## Sc2CoGa (Fm-3m), (110) surface
RPBE results
remark: on (110), next to Co and Sc
energy of CH4's fragments side by side in RPBE: -0.56 eV